With LAK on r²SCAN geometries, we obtain for an O atom (bonded to 4 Zn; 3.91 Å from the defect) at interstitial H (charge -1; as a hydroxyl; nearest metals Zn at 2.2 Å, Zn at 2.2 Å, Zn at 2.6 Å, In at 2.7 Å and In at 2.9 Å) in amorphous In-Zn oxide (In:Zn = 1:2) (remark: such values missed their lab check; a learned potential made the glass; it may ionize in a larger cell; metals trap two of the electrons, and in HSE06 such forms are almost never as stable as charge +1) a ¹⁷O quadrupolar coupling constant C_Q of -1.84 MHz. With r²SCAN, we obtain for an O atom (neighbours In at 2.04 Å (which has 5 O), In at 2.10 Å (5 O), In at 2.10 Å (5 O); 3.03 Å from the defect) at an O vacancy (charge +2; the missing O was bonded to 4 In and 1 Zn; nearest metals Zn at 2.3 Å, In at 2.4 Å, In at 2.4 Å, In at 2.5 Å and In at 2.8 Å) in amorphous ternary oxide containing indium and zinc in a mole ratio of 2 to 1 (remark: such values missed their lab check; a learned potential made the glass; includes a lasting rearrangement of the glass) a ¹⁷O quadrupolar coupling constant C_Q of 3.93 MHz and a quadrupolar asymmetry parameter ηQ of 0.31. Calculations on an O atom (bonded to 2 In, 1 Ga and 1 Zn; 2.72 Å from the defect) at an O vacancy (charge 0; the missing O was bonded to 3 In and 1 Zn; nearest metals In at 1.9 Å, Zn at 1.9 Å, In at 2.1 Å, In at 3.2 Å and Zn at 3.5 Å) in amorphous mixed oxide of indium, gallium and zinc in the atomic proportions 3:2:1 with r²SCAN (remark: such values missed their lab check; a learned potential made the glass; it may ionize in a larger cell) yield a ¹⁷O quadrupolar coupling constant C_Q of 3.82 MHz and a quadrupolar asymmetry parameter ηQ of 0.63. Calculations on an O atom (bonded to 4 Ga at 1.84 to 2.21 Å) in amorphous ternary oxide containing indium and gallium in a mole ratio of 1 to 5 (sample 8, generated by quenching, no defect introduced) with LAK on r²SCAN geometries (remark: such values missed their lab check; a learned potential made the glass) yield a ¹⁷O quadrupolar coupling constant C_Q of -2.01 MHz. With r²SCAN with semicore states, we obtain for an O atom (bonded to 1 Ga and 3 Zn at 1.87 to 2.02 Å) in amorphous mixed oxide of indium, gallium and zinc in the atomic proportions 1:1:2 (sample 8, generated by quenching, no defect introduced) (remark: such values missed their lab check; a learned potential made the glass) a ¹⁷O quadrupolar coupling constant C_Q of -1.76 MHz. Calculations on an O atom (bonded to 2 In and 2 Zn; 3.40 Å from the defect) at an O vacancy holding two H (charge +2; as one H on metal and a hydroxyl; the missing O was bonded to 3 In and 1 Zn; nearest metals Zn at 1.9 Å, In at 2.1 Å, In at 2.2 Å, Ga at 3.7 Å and In at 3.8 Å) in amorphous mixed oxide of indium, gallium and zinc in the atomic proportions 2:1:2 with LAK on r²SCAN geometries (remark: such values missed their lab check; a learned potential made the glass) yield a ¹⁷O quadrupolar coupling constant C_Q of 1.09 MHz. With r²SCAN with semicore states, we obtain for an O atom (bonded to 2 In and 2 Ga at 1.83 to 2.33 Å) in amorphous ternary oxide containing indium and gallium in a mole ratio of 1 to 2 (sample 3, generated by quenching, no defect introduced) (remark: such values missed their lab check; a learned potential made the glass) a ¹⁷O quadrupolar coupling constant C_Q of -2.31 MHz. With HSE06 on r²SCAN geometries, we obtain for an O atom (bonded to 1 In and 3 Zn; 3.85 Å from the defect) at interstitial H (charge +1; as a hydroxyl; nearest metals Zn at 2.4 Å, In at 2.6 Å, Zn at 2.7 Å, In at 2.7 Å and In at 2.8 Å) in amorphous ternary oxide containing indium and zinc in a mole ratio of 5 to 1 (remark: such values missed their lab check; a learned potential made the glass; the sign means little, as η is near 1) a ¹⁷O quadrupolar coupling constant C_Q of -3.02 MHz. With r²SCAN, we obtain for an O atom (bonded to 1 Ga and 2 Zn; 3.98 Å from the defect) at an O vacancy (charge +2; the missing O was bonded to 2 Ga and 1 Zn; nearest metals Ga at 3.0 Å, Zn at 3.0 Å, Ga at 3.0 Å, Ga at 3.0 Å and Ga at 3.7 Å) in amorphous ternary oxide containing gallium and zinc in a mole ratio of 1 to 1 (remark: such values missed their lab check; a learned potential made the glass; includes a lasting rearrangement of the glass) a ¹⁷O quadrupolar coupling constant C_Q of 4.58 MHz and a quadrupolar asymmetry parameter ηQ of 0.01. Calculations on an O atom (bonded to 3 In and 1 Ga; 3.12 Å from the defect) at an O vacancy with one H 2.6 Å away (charge -1; as H on metal; the missing O was bonded to 3 In and 1 Zn; the metals nearest to the vacant site are Ga at 1.7 Å, In at 1.7 Å, In at 2.5 Å, In at 2.9 Å and Zn at 3.2 Å) in amorphous mixed oxide of indium, gallium and zinc in the atomic proportions 4:1:1 with r²SCAN (remark: such values missed their lab check; a learned potential made the glass; metals trap two of the electrons, and in HSE06 such forms are almost never as stable as charge +1; the sign means little, as η is near 1) yield a ¹⁷O quadrupolar coupling constant C_Q of 2.54 MHz and a quadrupolar asymmetry parameter ηQ of 0.97. Calculations on an O atom (bonded to 1 In, 2 Ga and 1 Zn; 3.37 Å from the defect) at an O vacancy (charge +2; the missing O was bonded to 2 Ga and 1 Zn; nearest metals Ga at 2.0 Å, Ga at 2.3 Å, Ga at 2.6 Å, Zn at 2.7 Å and In at 3.4 Å) in amorphous mixed oxide of indium, gallium and zinc in the atomic proportions 1:4:1 with LAK on r²SCAN geometries (remark: such values missed their lab check; a learned potential made the glass; includes a lasting rearrangement of the glass) yield a ¹⁷O quadrupolar coupling constant C_Q of -1.96 MHz. Calculations on an O atom (bonded to 3 Ga; 1.85 Å from the defect) at an O vacancy (charge +2; the missing O was bonded to 3 Ga; nearest metals Ga at 1.6 Å, Ga at 2.5 Å, Ga at 2.7 Å, Ga at 3.2 Å and Ga at 3.3 Å) in Ga2O3 with an amorphous structure with HSE06 on r²SCAN geometries (remark: such values missed their lab check; a learned potential made the glass) yield a ¹⁷O quadrupolar coupling constant C_Q of 7.89 MHz. With HSE06 on r²SCAN geometries, we obtain for an O atom (bonded to 3 Ga; 3.80 Å from the defect) at interstitial H (charge +1; as a hydroxyl; nearest metals Ga at 2.2 Å, Ga at 2.4 Å, Ga at 2.6 Å, Ga at 3.1 Å and Zn at 3.3 Å) in amorphous Ga-Zn oxide (Ga:Zn = 2:1) (remark: such values missed their lab check; a learned potential made the glass) a ¹⁷O quadrupolar coupling constant C_Q of 6.06 MHz. With LAK on r²SCAN geometries, we obtain for an O atom (bonded to 1 In, 1 Ga and 1 Zn; 2.78 Å from the defect) at an O vacancy with one H 2.3 Å away (charge -1; as H on metal; the missing O was bonded to 1 In, 2 Ga and 1 Zn; the metals nearest to the vacant site are Ga at 1.6 Å, In at 1.7 Å, Ga at 2.5 Å, Zn at 2.6 Å and In at 3.7 Å) in amorphous mixed oxide of indium, gallium and zinc in the atomic proportions 1:2:1 (remark: such values missed their lab check; a learned potential made the glass; metals trap two of the electrons, and in HSE06 such forms are almost never as stable as charge +1) a ¹⁷O quadrupolar coupling constant C_Q of 3.91 MHz. Calculations on an O atom (bonded to 2 Ga and 1 Zn; to 2 Ga and 2 Zn without the defect; 3.93 Å from the defect) at interstitial H (charge -1; as H on metal; nearest metals Ga at 1.6 Å, Zn at 1.8 Å, Ga at 3.1 Å, In at 3.2 Å and Ga at 3.3 Å) in amorphous In-Ga-Zn oxide (In:Ga:Zn = 1:3:2) with r²SCAN (remark: such values missed their lab check; a learned potential made the glass; usually not the lowest form at this charge) yield a ¹⁷O quadrupolar coupling constant C_Q of 4.60 MHz and a quadrupolar asymmetry parameter ηQ of 0.48. Calculations on an O atom (bonded to 3 Ga at 1.86 to 1.94 Å) in amorphous mixed oxide of indium, gallium and zinc in the atomic proportions 2:3:1 (sample 4, generated by quenching, no defect introduced) with LAK on r²SCAN geometries (remark: such values missed their lab check; a learned potential made the glass) yield a ¹⁷O quadrupolar coupling constant C_Q of 5.89 MHz.